First-principles data

rev-vdW-DF2 run on NiCo3(111) slab (Pm-3m), t_film = 6.0 Å finished: WF = 5.37 eV
r2SCAN run on BeCN2 (I-42d), Zn_Be defect, 1 of 12 replaced finished: a-axis lattice constant = 7.818 angstrom, c-axis length = 5.073 angstrom, mean dopant–neighbour distance over the 4 closest atoms = 1.999 angstrom, relative change in volume per atom = 2.904 %
PBEsol+DMFT run on K2NaFeO3 (Cmme) finished: largest screened d-shell local moment in the paramagnetic phase = 4.632 Bohr magnetons, max. d-shell μ_inst = 4.667 Bohr magnetons
rVV10 run on Bi2Sb4S3Te6 (Cm), sheet, 2 layers finished: effective mass of electrons = 0.12 m_0
r2SCAN+rVV10 run on InGa3Al4P8 (R3m) finished: computed maximum bandgap in the neighbourhood of the Fermi energy = 1.429 eV, computed energy of the lowest unoccupied state relative to the highest occupied state = 1.429 eV
PBEsol+D3(BJ) run on BSi2As(110) slab (I-42d), t_film = 5.4 Å finished: WF = 4.47 eV
r2SCAN run on RhNiF6 (P312) finished: C44 = 61.62 GPa, max. atomic spin moment ms = 1.809 Bohr magnetons, Hill-averaged Poisson ratio = 0.287, longitudinal acoustic velocity (polycrystalline average) = 5.353 km s⁻¹, polycrystalline shear wave velocity = 2.928 km s⁻¹, θD from elastic constants = 433.3 K
r2SCAN+D3(BJ)-ATM run on CaOCl (C2/m), 2D slab, 3L finished: ionisation energy = 7.69 eV